Formula, System, Theory, Remark, Result
a-In-Zn-O (cation ratio In:Zn = 1:2), "Zn atom (bonded to 4 O at 1.93 to 2.01 Å), defect-free quenched configuration #3", HSE06 on r²SCAN geometries, such values missed their lab check; a learned potential made the glass, quadrupole coupling C_Q of ⁶⁷Zn -15.5 MHz
amorphous Ga-Zn oxide (Ga:Zn = 1:2), "Zn atom (bonded to 4 O; 3.48 Å from the defect) at an O vacancy with one H 3.9 Å away (charge -1; as H on metal; the missing O was bonded to 4 Zn; the metals nearest to the vacant site are Zn at 1.6 Å, Zn at 1.8 Å, Zn at 1.9 Å, Zn at 2.1 Å and Zn at 2.9 Å)", DFT (r2SCAN), "such values missed their lab check; a learned potential made the glass; it may ionize in a larger cell; metals trap two of the electrons, and in HSE06 such forms are almost never as stable as charge +1", quadrupole coupling C_Q of ⁶⁷Zn 9.2 MHz; field-gradient asymmetry η 0.53